- Ga dangling bond (backed by three As) with added OH near the interface of Al2O3 on In0.5Ga0.5As(110), distance into In0.5Ga0.5As from interface 1: 1.1 Å (upper (110) face of In0.5Ga0.5As, Al2O3 overlayer): HISS (remark: one site in one model; shallow levels aren't counted; a lower structure may be missing; the passivant also bonds to other atoms) stable charge from the valence band maximum to the conduction band minimum of In0.5Ga0.5As 0.00 e
- amorphous oxide of In and Ga in the atomic ratio 1:1, O atom (neighbours In at 2.05 Å (which has 4 O), In at 2.19 Å (5 O), In at 2.22 Å (6 O)), quenched, defect-free, sample ID 6, 1 eV broadening applied, energy calibrant: measured ZnO peak: LAK with a full core hole on r2SCAN geometries (remark: such values missed their lab check; a learned potential made the glass) O K-edge absorption onset at a cross section of 0.25 Mb 530.76 eV, centroid energy of the O K-edge absorption spectrum between 528 and 548 eV 538.04 eV, energy of the 1st of 3 peaks in the oxygen K-edge X-ray absorption spectrum 532.9 eV, photon energy of O K-edge absorption peak 2 of 3 537.5 eV, O K-edge photoabsorption peak location (no. 3 of 3) 545.5 eV
- gaseous NbBr2, name: niobium dibromide: G0W0@ωB97X-D3(BJ)//ωB97X-D3(BJ) (remark: not checked against measurements) ionisation energy of occupied level 1, counted from the highest, degenerate levels grouped 8.5 eV, ionisation energy of occupied level 2, counted from the highest, degenerate levels grouped 8.7 eV, ionisation energy of occupied level 3, counted from the highest, degenerate levels grouped 11.1 eV, ionisation energy of occupied level 4, counted from the highest, degenerate levels grouped 11.4 eV, ionisation energy of occupied level 5, counted from the highest, degenerate levels grouped 11.5 eV, ionisation energy of occupied level 6, counted from the highest, degenerate levels grouped 12.9 eV
- tetragonal SrTiO3 [I4/mcm], Re on Ti's site, charge 0, spin 3/2, about C4h symmetry: r2SCAN on HSE06 geometries (remark: some of the distortion may be the host's own) total oxygen spin population 0.64 electrons, total rhenium spin population 1.76 electrons, total strontium spin population 0.03 electrons, total titanium spin population 0.58 electrons
- the reaction MoCp(CO)2(NO)(g) + 1/12 N2H4(g) → Mo(s) + 5/6 CpH(g) + 17/6 CO(g) + 7/12 N2(g) + 1/6 H2O(g): r2SCAN+rVV10//rev-vdW-DF2 (remark: this method missed its lab check, putting depositions too far uphill) ΔE_rxn (electronic) 1.89 eV, reaction free energy at 200 °C with each gas at 1 bar -0.70 eV, reaction free energy at 300 °C with each gas at 1 bar -1.19 eV, reaction free energy at 400 °C with each gas at 1 bar -1.68 eV
- interstitial In near the a-SiO2/a-InGaZnO4 interface (model 2), within amorphous SiO2, 0.6 Å off interface 1, attached to 6 O in charge state q = +3, to 6 O in charge state q = +1: HSE (remark: one site in one model; one charge is only metastable; includes a wider rearrangement of the stack; not converged with the cell's size; this method missed its lab check) defect level (+3/+2) above E_V of a-InGaZnO4 3.04 eV, E_C − E_t (+3/+2, a-InGaZnO4) -0.41 eV, defect level (+3/+2) above E_V of a-SiO2 4.48 eV, E_C − E_t (+3/+2, a-SiO2) 3.00 eV
- a single Y adatom on Fe(100): RPBE shortest adatom–Fe bond length at the global-minimum site 2.76 Å, height above the topmost atom of the clean surface at the most stable adsorption site 1.77 Å, Bader charge at the preferred adsorption site 1.02 e, adatom spin moment magnitude (Hirshfeld) at the preferred adsorption site 0.62 Bohr magnetons
- fluorinated monoclinic HfO2(001) surface with 7.6 bridging F atoms per nm², O atom (bonded to C, and to Hf of the surface; accepting an H bond from O) of intact adsorbed acetylacetone (enol), areal coverage of 0.95 per square nanometer: PBEsol ΔSCF on r2SCAN+rVV10 geometries (remark: not checked against measurements; one of several forms of this termination; the surface is metastable, as it has a lower form) shift in oxygen 1s binding energy from that of oxygen bonded to carbon in acetylacetone vapor 1.01 eV